Task: estimate the TASK result for W replacing Hf near the interface of amorphous HfO2 on a single WS2 layer (2.8 Å into the amorphous HfO2 from interface 1, at a site bonded to 6 O) (remark: one site in one model; one charge is only metastable; not converged with the cell's size; the same calculation in HSE06 missed its lab check).
Answer: CTL (+2/+1) referenced to the VBM of single-layer WS2 2.24 eV and CTL (+1/0) referenced to the VBM of single-layer WS2 3.10 eV